Computed values

Mo8Ni in I4/mmm, tetragonal by HSE06 (remark: doubtful: it includes the strain energy of another functional's geometry) → enthalpy of formation 0.2 eV per atom